{"compound": "orthorhombic MgCdSb4", "space_group": "C2221, #20", "method": "AMSET without the carriers' screening of phonons (r2SCAN's bands fitted to HSE06's, with spin-orbit coupling)", "Seebeck coefficient with 10¹⁹ electrons per cm³ at 600 K by AMSET [μV/K]": -279, "rate at which polar phonons scatter electrons in the pure crystal at 600 K [per ps]": 14.4, "share of polar phonons in the pure crystal's scattering of electrons at 600 K [%]": 91, "conductivity with 10¹⁹ electrons per cm³ at 600 K by AMSET [S/cm]": 655}
{"compound": "Tl2CaSe2", "space_group": "R-3m", "system": "temperature: 600, bands: hse06, carriers: electrons, doping: 19", "method": "AMSET without the carriers' screening of phonons (r2SCAN's bands fitted to HSE06's, with spin-orbit coupling)", "Seebeck coefficient with 10¹⁹ electrons per cm³ at 600 K by AMSET [μV/K]": -482, "peak power factor with electrons at 600 K by AMSET [μW/(cm K²)]": 9.6, "peak power factor with electrons at 600 K by AMSET along the best axis [μW/(cm K²)]": 9.7, "ratio of the best axis's peak power factor with electrons at 600 K by AMSET to the worst axis's at that doping": 1.0, "peak figure of merit with electrons at 600 K for an assumed lattice": 0.44}
{"compound": "Mg2HgZnSb4", "space_group": "Pc", "system": "temperature: 600, bands: hse06, carriers: electrons, doping: 19", "method": "AMSET without the carriers' screening of phonons (r2SCAN's bands fitted to HSE06's, with spin-orbit coupling)", "Seebeck coefficient with 10¹⁹ electrons per cm³ at 600 K by AMSET [μV/K]": -358, "peak power factor with electrons at 600 K by AMSET [μW/(cm K²)]": 46.8, "peak power factor with electrons at 600 K by AMSET along the best axis [μW/(cm K²)]": 51.9, "ratio of the best axis's peak power factor with electrons at 600 K by AMSET to the worst axis's at that doping": 1.4, "peak figure of merit with electrons at 600 K for an assumed lattice": 1.42}
{"compound": "MgSb2Te2Se2", "space_group": "R-3m", "system": "temperature: 600, bands: hse06, carriers: electrons, doping: 19", "method": "AMSET without the carriers' screening of phonons (r2SCAN's bands fitted to HSE06's, with spin-orbit coupling)", "Seebeck coefficient with 10¹⁹ electrons per cm³ at 600 K by AMSET [μV/K]": -217, "peak power factor with electrons at 600 K by AMSET [μW/(cm K²)]": 21.9, "peak power factor with electrons at 600 K by AMSET along the best axis [μW/(cm K²)]": 26.9, "ratio of the best axis's peak power factor with electrons at 600 K by AMSET to the worst axis's at that doping": 1.2, "peak figure of merit with electrons at 600 K for an assumed lattice": 0.41}
{"compound": "Th3P4", "space_group": "I-43d", "system": "temperature: 600, bands: hse06, carriers: electrons, doping: 19", "method": "AMSET without the carriers' screening of phonons (r2SCAN's bands fitted to HSE06's, with spin-orbit coupling)", "Seebeck coefficient with 10¹⁹ electrons per cm³ at 600 K by AMSET [μV/K]": -283, "peak power factor with electrons at 600 K by AMSET [μW/(cm K²)]": 20.7, "peak power factor with electrons at 600 K by AMSET along the best axis [μW/(cm K²)]": 20.7, "ratio of the best axis's peak power factor with electrons at 600 K by AMSET to the worst axis's at that doping": 1.0, "peak figure of merit with electrons at 600 K for an assumed lattice": 0.71}